Simulation summary

compound; system; method; remark; result
solid Cr(C8H10)(CO)3 (C8H10 has SMILES Cc1cccc(C)c1); molecular crystal, space group P21/m, 2 formula units per primitive cell; r2SCAN+rVV10//rev-vdW-DF2; the same calculation in rev-vdW-DF2 missed its lab check on differences between like compounds; "static sublimation energy (no vibrations) 112.5 kJ/mol; sublimation enthalpy at 298 K 106.5 kJ/mol"
solid Ru(C5Me5)(C6H5BN) (C6H5BN has SMILES N#CB1C=CC=C[CH-]1); molecular crystal, space group P21/c, 4 formula units per primitive cell; PBE0-D4//rev-vdW-DF2; the same calculation in rev-vdW-DF2 missed its lab check on differences between like compounds; "static sublimation energy (no vibrations) 115.5 kJ/mol; sublimation enthalpy at 298 K (estimated as the static energy minus 2RT) 110.6 kJ/mol; D4 dispersion part of the static sublimation energy 106.3 kJ/mol"
direct conversion of solid Nb2Br10 into Nb2Br10 vapor; molecular crystal, space group P-1, 1 formula unit per primitive cell; rev-vdW-DF2; "this method missed its lab check on differences between like compounds; this functional's sublimation energies depend on the pseudopotentials"; "static sublimation energy (no vibrations) 155.8 kJ/mol; sublimation enthalpy at 298 K 150.8 kJ/mol; energy to separate the crystal into unrelaxed molecules 156.3 kJ/mol; energy change of a free molecule on relaxing from its shape in the crystal -0.6 kJ/mol"
release of one mole of OsC4O4 gas from 1/3 mol of crystalline Os3(CO)12; molecular crystal, space group P21/c, 4 formula units per primitive cell; PBE0-D4//rev-vdW-DF2; the same calculation in rev-vdW-DF2 missed its lab check on differences between like compounds; "static sublimation energy (no vibrations) 212.4 kJ/mol; sublimation enthalpy at 298 K 206.2 kJ/mol"
solid Ga(C8H19N2)Cl2 (C8H19N2 has SMILES CN(C)CC[N-]C(C)(C)C); molecular crystal, space group P21, 2 formula units per primitive cell, hypothetical packing copied from the Al analogue; r2SCAN+rVV10//rev-vdW-DF2; the same calculation in rev-vdW-DF2 missed its lab check on differences between like compounds; "static sublimation energy (no vibrations) 120.4 kJ/mol; sublimation enthalpy at 298 K (estimated as the static energy minus 2RT) 115.5 kJ/mol"
solid Ru(C5H5)2; molecular crystal, space group Pnma, 4 formula units per primitive cell; PBE0-D4//rev-vdW-DF2; the same calculation in rev-vdW-DF2 missed its lab check on differences between like compounds; "static sublimation energy (no vibrations) 82.0 kJ/mol; sublimation enthalpy at 298 K 75.7 kJ/mol; D4 dispersion part of the static sublimation energy 83.8 kJ/mol"
solid Ga(C5H10NOS)3 (C5H10NOS has SMILES CCN(CC)C(=O)[S-]); molecular crystal, space group P-1, 2 formula units per primitive cell, hypothetical packing copied from the In analogue; rev-vdW-DF2; "this method missed its lab check on differences between like compounds; this functional's sublimation energies depend on the pseudopotentials"; "static sublimation energy (no vibrations) 179.3 kJ/mol; sublimation enthalpy at 298 K (estimated as the static energy minus 2RT) 174.3 kJ/mol; energy to separate the crystal into unrelaxed molecules 200.6 kJ/mol; energy change of a free molecule on relaxing from its shape in the crystal -21.4 kJ/mol"
solid Al(hmds)(C7H13N)H2 (C7H13N has SMILES C1CN2CCC1CC2); molecular crystal, space group P21/c, 4 formula units per primitive cell, hypothetical packing copied from the Ga analogue; rev-vdW-DF2; "this method missed its lab check on differences between like compounds; this functional's sublimation energies depend on the pseudopotentials"; "static sublimation energy (no vibrations) 132.6 kJ/mol; sublimation enthalpy at 298 K (estimated as the static energy minus 2RT) 127.6 kJ/mol; energy to separate the crystal into unrelaxed molecules 138.3 kJ/mol; energy change of a free molecule on relaxing from its shape in the crystal -5.7 kJ/mol"
solid Sc(C8H16B)(C5HMe4)2 (C8H16B has SMILES [BH2-]1C2CCCC1CCC2, C5HMe4 has SMILES Cc1c(C)c(C)[cH-]c1C); molecular crystal, space group P-1, 4 formula units per primitive cell, an ordered model of a disordered crystal; rev-vdW-DF2; "this method missed its lab check on differences between like compounds; this functional's sublimation energies depend on the pseudopotentials"; "static sublimation energy (no vibrations) 147.6 kJ/mol; sublimation enthalpy at 298 K (estimated as the static energy minus 2RT) 142.6 kJ/mol; energy to separate the crystal into unrelaxed molecules 153.9 kJ/mol; energy change of a free molecule on relaxing from its shape in the crystal -6.4 kJ/mol"
Ru(C5H5)(CO)2I(s); molecular crystal, space group P21/c, 4 formula units per primitive cell, an ordered model of a disordered crystal; r2SCAN-D4//rev-vdW-DF2; the same calculation in rev-vdW-DF2 missed its lab check on differences between like compounds; "static sublimation energy (no vibrations) 94.3 kJ/mol; sublimation enthalpy at 298 K 89.1 kJ/mol; D4 dispersion part of the static sublimation energy 46.2 kJ/mol"
direct conversion of solid Ga2(NiPr2)2H4 into Ga2(NiPr2)2H4 vapor; molecular crystal, space group C2/c, 2 formula units per primitive cell, hypothetical packing copied from the Al analogue; r2SCAN-D4//rev-vdW-DF2; the same calculation in rev-vdW-DF2 missed its lab check on differences between like compounds; "static sublimation energy (no vibrations) 107.3 kJ/mol; sublimation enthalpy at 298 K 104.1 kJ/mol; D4 dispersion part of the static sublimation energy 71.4 kJ/mol"
solid Ag(C9H27Si4)(C11H20N2) (C9H27Si4 has SMILES C[Si](C)(C)[Si-]([Si](C)(C)C)[Si](C)(C)C, C11H20N2 has SMILES CC(C)(C)n1[c-][n+](C(C)(C)C)cc1); molecular crystal, space group P21/c, 4 formula units per primitive cell; rev-vdW-DF2; "this method missed its lab check on differences between like compounds; this functional's sublimation energies depend on the pseudopotentials"; "static sublimation energy (no vibrations) 160.0 kJ/mol; sublimation enthalpy at 298 K (estimated as the static energy minus 2RT) 155.1 kJ/mol; energy to separate the crystal into unrelaxed molecules 165.7 kJ/mol; energy change of a free molecule on relaxing from its shape in the crystal -5.7 kJ/mol"